First-principles data

wurtzite AlN (P63mc), Hf on Al's site next to O on N's site, charge +1, spin 1/2, about C1 symmetry, nucleus: N with 3 Al at 1.87 to 1.90 Å and 1 Hf at 2.10 Å, 2.1 Å from the atom with the most spin by DFT-HSE06 -> isotropic ¹⁴N hyperfine coupling a 13.5 MHz, axial ¹⁴N hyperfine coupling b (A∥ = a + 2b) 1.84 MHz, quadrupole coupling eQVzz/h of ¹⁴N -0.80 MHz, field-gradient asymmetry η 0.24, net spin on the atom (in its Voronoi cell) 0.041 electrons, net s spin on the atom (in its PAW sphere) 0.004 electrons